{"formula": "4H-SiC", "case": "Si-site Co, 4H polytype, hexagonal (h) Si site, charge -2, 3 unpaired electrons, no free-carrier scattering, 1e20 defects/cm³", "xc": "r2SCAN + T-matrix and Boltzmann transport", "remark": "this method missed its lab check on dopants that give free carriers; the defect's scattering is probably a little low; leaves out scattering by the defect's spin or reorientation", "defect contribution to the mean phonon scattering rate at 2 THz [ns⁻¹]": 0.19, "defect contribution to the mean phonon scattering rate at 3 THz [ns⁻¹]": 1.3, "defect contribution to the mean phonon scattering rate at 4 THz [ns⁻¹]": 7.9, "defect contribution to the mean phonon scattering rate at 6 THz [ns⁻¹]": 330, "defect contribution to the mean phonon scattering rate at 8 THz [ns⁻¹]": 93, "defect contribution to the mean phonon scattering rate at 12 THz [ns⁻¹]": 93}
{"formula": "wurtzite ZnO", "sg": "P63mc", "case": "interstitial F, charge -1, no free-carrier scattering, 1e20 defects/cm³", "xc": "HSE06 (partly with r2SCAN force constants) + T-matrix and Boltzmann transport", "remark": "the same calculation in r2SCAN missed its lab check on dopants that give free carriers; the defect's scattering is probably a little low; the longest shear waves are probably too slow", "defect contribution to the mean phonon scattering rate at 0.5 THz [ns⁻¹]": 0.028, "defect contribution to the mean phonon scattering rate at 1 THz [ns⁻¹]": 0.41}
{"formula": "zinc-blende InP", "sg": "F-43m", "case": "Y on In's site, neutral, 1e20 defects/cm³", "xc": "PBEsol (partly with r2SCAN force constants) + T-matrix and Boltzmann transport", "remark": "the same calculation in r2SCAN missed its lab check", "defect contribution to the mean phonon scattering rate at 0.5 THz [ns⁻¹]": 0.17, "defect contribution to the mean phonon scattering rate at 1 THz [ns⁻¹]": 5.1, "defect contribution to the mean phonon scattering rate at 1.5 THz [ns⁻¹]": 57, "defect contribution to the mean phonon scattering rate at 2 THz [ns⁻¹]": 35, "defect contribution to the mean phonon scattering rate at 3 THz [ns⁻¹]": 1.4}
{"formula": "β-Ga2O3", "sg": "C2/m, no. 12", "case": "Ga-site C, tetrahedral Ga site, charge +1, C relaxed off the site, no free-carrier scattering, 1e20 defects/cm³", "xc": "r2SCAN + T-matrix and Boltzmann transport", "remark": "this method missed its lab check on dopants that give free carriers; the defect's scattering is probably a little low; the longest shear waves are probably too slow", "defect contribution to the mean phonon scattering rate at 1 THz [ns⁻¹]": 0.82}
{"formula": "GaP", "case": "Ga-site Ti, charge +1, no free-carrier scattering, 1e20 defects/cm³", "xc": "r2SCAN + T-matrix and Boltzmann transport", "remark": "this method missed its lab check on dopants that give free carriers; the defect's scattering is probably a little low", "defect contribution to the mean phonon scattering rate at 0.5 THz [ns⁻¹]": 0.021, "defect contribution to the mean phonon scattering rate at 1 THz [ns⁻¹]": 0.37, "defect contribution to the mean phonon scattering rate at 1.5 THz [ns⁻¹]": 2.4, "defect contribution to the mean phonon scattering rate at 2 THz [ns⁻¹]": 10, "defect contribution to the mean phonon scattering rate at 3 THz [ns⁻¹]": 42}
{"formula": "AlAs", "case": "Cu interstitial defect, charge +1, no free-carrier scattering, 1e20 defects/cm³", "xc": "HSE06 (partly with r2SCAN force constants) + T-matrix and Boltzmann transport", "remark": "the same calculation in r2SCAN missed its lab check on dopants that give free carriers; the defect's scattering is probably a little low", "defect contribution to the mean phonon scattering rate at 0.5 THz [ns⁻¹]": 0.016, "defect contribution to the mean phonon scattering rate at 1 THz [ns⁻¹]": 0.47, "defect contribution to the mean phonon scattering rate at 1.5 THz [ns⁻¹]": 10, "defect contribution to the mean phonon scattering rate at 2 THz [ns⁻¹]": 170, "defect contribution to the mean phonon scattering rate at 3 THz [ns⁻¹]": 69, "defect contribution to the mean phonon scattering rate at 4 THz [ns⁻¹]": 110}
{"formula": "Si", "case": "substitutional Co, charge +1, no free-carrier scattering, 1e20 defects/cm³", "xc": "r2SCAN + T-matrix and Boltzmann transport", "remark": "this method missed its lab check on dopants that give free carriers", "defect contribution to the mean phonon scattering rate at 1 THz [ns⁻¹]": 0.12, "defect contribution to the mean phonon scattering rate at 1.5 THz [ns⁻¹]": 0.66, "defect contribution to the mean phonon scattering rate at 2 THz [ns⁻¹]": 2.4, "defect contribution to the mean phonon scattering rate at 3 THz [ns⁻¹]": 72, "defect contribution to the mean phonon scattering rate at 4 THz [ns⁻¹]": 110, "defect contribution to the mean phonon scattering rate at 6 THz [ns⁻¹]": 99}
{"formula": "tetragonal rutile SnO2", "case": "Sn-site Fe, charge +1, 3 unpaired electrons, no free-carrier scattering, 1e20 defects/cm³", "xc": "HSE06 (partly with r2SCAN force constants) + T-matrix and Boltzmann transport", "remark": "the same calculation in r2SCAN missed its lab check on dopants that give free carriers; the defect's scattering is probably a little low; leaves out scattering by the defect's spin or reorientation; the change in the bonds probably reaches beyond the atoms calculated", "defect contribution to the mean phonon scattering rate at 1.5 THz [ns⁻¹]": 0.60, "defect contribution to the mean phonon scattering rate at 2 THz [ns⁻¹]": 2.1, "defect contribution to the mean phonon scattering rate at 3 THz [ns⁻¹]": 29, "defect contribution to the mean phonon scattering rate at 4 THz [ns⁻¹]": 62, "defect contribution to the mean phonon scattering rate at 6 THz [ns⁻¹]": 79, "defect contribution to the mean phonon scattering rate at 8 THz [ns⁻¹]": 96}
{"formula": "zinc-blende GeSi", "sg": "F-43m", "case": "interstitial Na, ordered model, charge +1, no free-carrier scattering, 1e20 defects/cm³", "xc": "PBEsol (partly with r2SCAN force constants) + T-matrix and Boltzmann transport", "remark": "the same calculation in r2SCAN missed its lab check on dopants that give free carriers; the real, disordered material conducts heat much less well", "defect contribution to the mean phonon scattering rate at 0.5 THz [ns⁻¹]": 0.0051, "defect contribution to the mean phonon scattering rate at 1 THz [ns⁻¹]": 0.094, "defect contribution to the mean phonon scattering rate at 1.5 THz [ns⁻¹]": 0.60, "defect contribution to the mean phonon scattering rate at 2 THz [ns⁻¹]": 4.0, "defect contribution to the mean phonon scattering rate at 3 THz [ns⁻¹]": 59, "defect contribution to the mean phonon scattering rate at 4 THz [ns⁻¹]": 75}
{"formula": "AlN", "case": "N-site P, neutral, 1e20 defects/cm³", "xc": "HSE06 (partly with r2SCAN force constants) + T-matrix and Boltzmann transport", "remark": "the same calculation in r2SCAN missed its lab check", "defect contribution to the mean phonon scattering rate at 2 THz [ns⁻¹]": 0.32, "defect contribution to the mean phonon scattering rate at 3 THz [ns⁻¹]": 2.4, "defect contribution to the mean phonon scattering rate at 4 THz [ns⁻¹]": 15, "defect contribution to the mean phonon scattering rate at 6 THz [ns⁻¹]": 190, "defect contribution to the mean phonon scattering rate at 8 THz [ns⁻¹]": 98, "defect contribution to the mean phonon scattering rate at 12 THz [ns⁻¹]": 78}
{"formula": "cubic BN", "case": "N-site Si, charge +2, 3 unpaired electrons, no free-carrier scattering, 1e20 defects/cm³", "xc": "PBEsol (partly with r2SCAN force constants) + T-matrix and Boltzmann transport", "remark": "the same calculation in r2SCAN missed its lab check on dopants that give free carriers; the defect's scattering is probably a little low; leaves out scattering by the defect's spin or reorientation; from a small supercell, whose images affect the defect strongly", "defect contribution to the mean phonon scattering rate at 3 THz [ns⁻¹]": 0.16, "defect contribution to the mean phonon scattering rate at 4 THz [ns⁻¹]": 0.53, "defect contribution to the mean phonon scattering rate at 6 THz [ns⁻¹]": 3.8, "defect contribution to the mean phonon scattering rate at 8 THz [ns⁻¹]": 39, "defect contribution to the mean phonon scattering rate at 12 THz [ns⁻¹]": 100, "defect contribution to the mean phonon scattering rate at 16 THz [ns⁻¹]": 140}
{"formula": "ZnInGaO4", "sg": "R3m", "case": "interstitial F, ordered model, charge -1, no free-carrier scattering, 1e20 defects/cm³", "xc": "HSE06 (partly with r2SCAN force constants) + T-matrix and Boltzmann transport", "remark": "the same calculation in r2SCAN missed its lab check on dopants that give free carriers; the defect's scattering is probably a little low; the real, disordered material conducts heat much less well", "defect contribution to the mean phonon scattering rate at 0.5 THz [ns⁻¹]": 0.025, "defect contribution to the mean phonon scattering rate at 1 THz [ns⁻¹]": 0.42, "defect contribution to the mean phonon scattering rate at 1.5 THz [ns⁻¹]": 2.5, "defect contribution to the mean phonon scattering rate at 2 THz [ns⁻¹]": 16, "defect contribution to the mean phonon scattering rate at 3 THz [ns⁻¹]": 52, "defect contribution to the mean phonon scattering rate at 4 THz [ns⁻¹]": 57}
{"formula": "α-Al2O3", "case": "Al-site Ni, charge +1, no free-carrier scattering, 1e20 defects/cm³", "xc": "r2SCAN + T-matrix and Boltzmann transport", "remark": "this method missed its lab check on dopants that give free carriers; the defect's scattering is probably a little low", "defect contribution to the mean phonon scattering rate at 2 THz [ns⁻¹]": 0.20, "defect contribution to the mean phonon scattering rate at 3 THz [ns⁻¹]": 1.2, "defect contribution to the mean phonon scattering rate at 4 THz [ns⁻¹]": 4.3, "defect contribution to the mean phonon scattering rate at 6 THz [ns⁻¹]": 35, "defect contribution to the mean phonon scattering rate at 8 THz [ns⁻¹]": 60, "defect contribution to the mean phonon scattering rate at 12 THz [ns⁻¹]": 66}
{"formula": "MgO", "case": "V_O, charge +2, no free-carrier scattering, 1e20 defects/cm³", "xc": "r2SCAN + T-matrix and Boltzmann transport", "remark": "this method missed its lab check on dopants that give free carriers; the defect's scattering is probably a little low; a lower structure may have been missed; this charge state may not be the stable one", "defect contribution to the mean phonon scattering rate at 2 THz [ns⁻¹]": 1.3, "defect contribution to the mean phonon scattering rate at 3 THz [ns⁻¹]": 6.1, "defect contribution to the mean phonon scattering rate at 4 THz [ns⁻¹]": 15, "defect contribution to the mean phonon scattering rate at 6 THz [ns⁻¹]": 48, "defect contribution to the mean phonon scattering rate at 8 THz [ns⁻¹]": 160, "defect contribution to the mean phonon scattering rate at 12 THz [ns⁻¹]": 170}
{"formula": "wurtzite BeO", "sg": "P6_3mc, no. 186", "case": "Be-site Si, charge +2, no free-carrier scattering, 1e20 defects/cm³", "xc": "PBEsol (partly with r2SCAN force constants) + T-matrix and Boltzmann transport", "remark": "the same calculation in r2SCAN missed its lab check on dopants that give free carriers; the defect's scattering is probably a little low; the force constants are rough", "defect contribution to the mean phonon scattering rate at 3 THz [ns⁻¹]": 0.48, "defect contribution to the mean phonon scattering rate at 4 THz [ns⁻¹]": 1.8, "defect contribution to the mean phonon scattering rate at 6 THz [ns⁻¹]": 15, "defect contribution to the mean phonon scattering rate at 8 THz [ns⁻¹]": 82, "defect contribution to the mean phonon scattering rate at 12 THz [ns⁻¹]": 78, "defect contribution to the mean phonon scattering rate at 16 THz [ns⁻¹]": 180}
{"formula": "C", "sg": "Fd-3m, no. 227", "case": "substitutional Rh, charge +1, no free-carrier scattering, 1e20 defects/cm³", "xc": "PBEsol (partly with r2SCAN force constants) + T-matrix and Boltzmann transport", "remark": "the same calculation in r2SCAN missed its lab check on dopants that give free carriers; from a small supercell, whose images affect the defect strongly", "defect contribution to the mean phonon scattering rate at 4 THz [ns⁻¹]": 8.9, "defect contribution to the mean phonon scattering rate at 6 THz [ns⁻¹]": 1100, "defect contribution to the mean phonon scattering rate at 8 THz [ns⁻¹]": 76, "defect contribution to the mean phonon scattering rate at 12 THz [ns⁻¹]": 43, "defect contribution to the mean phonon scattering rate at 16 THz [ns⁻¹]": 97, "defect contribution to the mean phonon scattering rate at 24 THz [ns⁻¹]": 100}
{"formula": "Ge", "case": "Cu interstitial defect, charge +1, no free-carrier scattering, 1e20 defects/cm³", "xc": "HSE06 (partly with r2SCAN force constants) + T-matrix and Boltzmann transport", "remark": "the same calculation in r2SCAN missed its lab check on dopants that give free carriers; rough, as an atom is too loosely held to be harmonic; rough, as it relaxed to another structure than r2SCAN's; that move may be an artifact of one k-point", "defect contribution to the mean phonon scattering rate at 0.5 THz [ns⁻¹]": 0.039, "defect contribution to the mean phonon scattering rate at 1 THz [ns⁻¹]": 2.3, "defect contribution to the mean phonon scattering rate at 1.5 THz [ns⁻¹]": 150, "defect contribution to the mean phonon scattering rate at 2 THz [ns⁻¹]": 50, "defect contribution to the mean phonon scattering rate at 3 THz [ns⁻¹]": 56, "defect contribution to the mean phonon scattering rate at 4 THz [ns⁻¹]": 38}